{"compound": "HgO4Sc2", "space_group": "C2/m", "method": "DFT (r2SCAN)", "formation energy [eV atom⁻¹]": -2.87}
{"compound": "CeIrBe", "space_group": "C2/m", "method": "DFT (r2SCAN)", "calculated electronic band gap [eV]": 0.00}
{"compound": "K3Ta3O6(BO3)2", "space_group": "P-62m", "method": "hybrid DFT (HSE06)", "net spin moment [μB per atom]": 0.00}
{"compound": "Cl2Pt4Se3", "space_group": "I-4m2", "method": "r²SCAN+rVV10", "calculated electronic band gap [eV]": 0.51}
{"compound": "CoGa4LuZn", "space_group": "P4/mmm", "method": "DFT (r2SCAN)", "net spin moment [μB per atom]": 0.00}
{"compound": "Sc3Os2Si3", "space_group": "Cmcm", "method": "DFT (r2SCAN)", "net spin moment [μB per atom]": 0.00}
{"compound": "BrClZr", "space_group": "Pnma", "method": "r²SCAN+rVV10", "net spin moment [μB per atom]": 0.00}
{"compound": "RbBi2F7", "space_group": "R-3m", "method": "DFT (r2SCAN)", "net spin moment [μB per atom]": 0.00}
{"compound": "Li2MgSe4Si", "space_group": "Pmn21", "method": "r²SCAN+rVV10", "mass density [g/cm3]": 3.41, "E_coh [eV atom⁻¹]": 3.71}
{"compound": "As4Li2Mg2Mn3", "space_group": "I-42m", "method": "hybrid DFT (HSE06)", "calculated Eg (direct) [eV]": 1.77}
{"compound": "IrLaSi2", "space_group": "Cmcm", "method": "DFT-PBE", "mass density [g/cm3]": 8.21, "energy relative to competing phases [meV per atom]": -4, "E_coh [eV atom⁻¹]": 6.11, "density of states at the Fermi energy [per eV per atom]": 0.51}
{"compound": "cubic Laves phase Co2Y", "space_group": "Fd-3m", "system": "compare: mixture", "method": "LDA against the same mixture", "LDA decomposition energy (compound minus competing-phase mixture) [meV per atom]": -52}
{"compound": "BCoCr", "space_group": "Pnma", "system": "no spin", "method": "DFT (r2SCAN)", "shear modulus G [GPa]": 175, "Young's modulus [GPa]": 444}
{"compound": "BaO", "space_group": "R3m", "method": "DFT (r2SCAN)", "mass density [g/cm3]": 6.17, "energy relative to competing phases [meV per atom]": 26, "E_coh [eV atom⁻¹]": 5.17, "measured": "BaO (Fm-3m): density = 5.992 g/cm³, cohesive energy = 5.0837 eV per atom (0 K)"}
{"compound": "Br4K2Pd", "space_group": "P4/mmm", "method": "r²SCAN+rVV10", "energy required to release solid Br [eV per Br atom]": 0.66, "mass fraction released as Br in the first step [%]": 31.7}
{"compound": "Cs2Sn4Sr", "space_group": "P21/m", "system": "temperature: 300, doping: 20", "method": "DFT (r2SCAN)", "complexity factor Nv*K* at an electron doping level of 10²⁰ cm⁻³ and T = 300 K": 4.6, "n-type PF_best/PF_worst at 300 K and the optimal doping for the best axis": 5.0, "Nv*K* for holes (p = 10²⁰ cm⁻³, T = 300 K)": 3.7, "p-type PF_best/PF_worst at 300 K and the optimal doping for the best axis": 366.3}